Simulation summary

TASK on r2SCAN geometries gives 4H-SiC (space group P6₃mc) in which Bi replaces 2.78% of the C atoms (1.3×10²¹ cm⁻³) (periodically repeated neutral dopants, h site coordinated by 4 Si, r2SCAN lattice constants of the pristine host, site symmetry 3m, no SOC) (remark: not checked against measurements; another form is close in energy, and other methods may prefer it; the valence band edge is ill-defined) a theoretical mean energy of the minority-spin Bi p level in the gap (above the valence band edge) of 0.33 eV, a theoretical bottom of the minority-spin Bi p level in the gap (above the valence band edge) of -0.37 eV, a theoretical top of the minority-spin Bi p level in the gap (above the valence band edge) of 1.02 eV, a filling of the minority-spin Bi p level in the gap of 100 % and a share on Bi of the minority-spin Bi p level in the gap of 31 %.